Computed values

AgHF2 (silver bifluoride) (space group P6_3/mmc), under biaxial strain of +0.8% in the (0001) plane by WC => electron effective mass m* 0.58 m_e
Li4Ga2Al2Se3S5 (space group P1) by r2SCAN meta-GGA (remark: doubtful) => electron effective mass m* 0.45 m_e
KSrP (space group P4/nmm) by AM05 => electron effective mass m* 0.26 m_e
NaAlSiSe4 (space group I-4) by HSE06 hybrid DFT => electron effective mass m* 0.31 m_e
C14H12N2O4 (space group P-1), under biaxial strain of +1.6% in the (001) plane by r2SCAN+D3(BJ) (remark: doubtful: the cell may not be fully relaxed) => electron effective mass m* 2.68 m_e
KLaSn2O6 (space group P4/mmm), ε_[100] = +2.4%, uniaxial by r2SCAN meta-GGA => electron effective mass m* 0.23 m_e
NaCaSb (space group F-43m) by GGA-PBEsol => electron effective mass m* 0.54 m_e
Na2NiCrF7 (space group Imma), under biaxial strain of -0.5% in the (001) plane by GGA-PBEsol => electron effective mass m* 2.43 m_e
Hg3BeS2Se2 (space group Cmm2) by r2SCAN meta-GGA => electron effective mass m* 0.08 m_e
BaSrTi2O6 (BST50) (space group P4/mmm), in the BaSrZr2O6 lattice by r2SCAN+rVV10 (remark: doubtful) => electron effective mass m* 0.72 m_e
RbLiMoO4 (rubidium lithium molybdate) (space group P31c), under biaxial strain of +1% in the (0001) plane, other dimensions fixed by r2SCAN meta-GGA (remark: doubtful) => electron effective mass m* 4.40 m_e
Cs2K4I5Br (space group Amm2) by GGA-PBEsol => electron effective mass m* 0.35 m_e
Sr2Cu2MgO2Se2 (space group I4/mmm) by r2SCAN meta-GGA => electron effective mass m* 0.22 m_e
C4MnNS5 (space group C2/c), under an applied pressure of 4 GPa by rVV10 (remark: doubtful) => electron effective mass m* 2.44 m_e
InAlSe2 (space group I-42d) by GGA-PBEsol => electron effective mass m* 0.31 m_e
CB4Cl6O (space group R3m), [11-20], [0001] shear strain component = +3% by r2SCAN+D3(BJ) (remark: doubtful: two programs disagree under rVV10) => electron effective mass m* 2.30 m_e
CsSn2Br5 (space group I4/mcm), uniaxial [110] strain of +3%, laterally clamped by r2SCAN meta-GGA (remark: doubtful) => electron effective mass m* 0.43 m_e
WO3 (tungsten trioxide) (space group P-42_1m) by GGA-PBEsol (remark: doubtful) => electron effective mass m* 0.33 m_e; vs observed: WO3 (P21/c): electron mass = 0.9 m_e (298 K, approximate value)
BaP2O6 (barium metaphosphate) (space group C2/c), in the BaAs2O6 lattice by r2SCAN meta-GGA => electron effective mass m* 0.57 m_e
YGaH4F2 (space group I4/mmm) by HSE06 hybrid DFT => electron effective mass m* 0.83 m_e
C12H10Cl2ZnN2O4 (space group P-1), ε_[100] = -1.5%, uniaxial by rVV10 (remark: doubtful: the cell isn't fully relaxed) => electron effective mass m* 2.55 m_e
4H-silicon carbide by BLYP => electron effective mass m* 0.38 m_e; vs observed: electron mass = 0.36 m_e (4H, conductivity)
CsLi2Br3 (space group P-4m2) by HSE06 hybrid DFT => electron effective mass m* 0.36 m_e
MgIn2SiN4 (space group I-42m), under biaxial strain of +1.6% in the (001) plane by MS0 => electron effective mass m* 0.19 m_e
MgAg2SnS4 (space group P-42m) by GGA-PBEsol => electron effective mass m* 0.12 m_e
LuScGe2O7 (space group C2) by HSE06 hybrid DFT => electron effective mass m* 0.44 m_e
Pd2PtCd2S8 (space group C2/m) by GGA-PBEsol (remark: doubtful) => electron effective mass m* 0.61 m_e
Xe (xenon) (space group Fm-3m), under an applied pressure of 4 GPa by DFT-LDA => electron effective mass m* 0.29 m_e
C14H9I (space group Pnma), under an applied pressure of 3 GPa by DFT-LDA => electron effective mass m* 0.80 m_e
K4NaLiB2P4 (space group Cm), under an applied pressure of 3 GPa by SCAN => electron effective mass m* 0.93 m_e
PbCdF4 (space group P4/mmm), under an applied pressure of 15 GPa by HSE06 hybrid DFT => electron effective mass m* 0.45 m_e
C5H3Cl2HgI2P (space group C2/c) by r2SCAN+D3(BJ)+SOC => electron effective mass m* 1.23 m_e